formula & method & d(C_ads–Rh_surf), shortest [Å] & longest C-C bond length in the adsorbate [Å] \\
\hline
CHCCHCHCHCC adsorbed on Rh(100) & rev-vdW-DF2 & 1.97 & 1.47 \\